GaAl3P4 (P-43m), interstitial Ta, an ordered alloy
functional: HSE
remark: a lower state may be missing; spin-orbit coupling matters here, and is left out; less sure for a partly filled d or f shell; this method missed its lab check
(2+/+) double donor level above the valence band: 1.07 eV
(2+/+) double donor level below the conduction band: 1.24 eV
(+/0) donor level above the valence band: 1.80 eV
(+/0) donor level below the conduction band: 0.50 eV